Computed values

| crystal | space group | theory | net magnetization [Bohr magnetons per atom] |
|---|---|---|---|
| o-ScRuSi | - | DFT (r2SCAN) | 0.00 |
| Sc2MgIr3 | P-3m1 | DFT (r2SCAN) | 0.00 |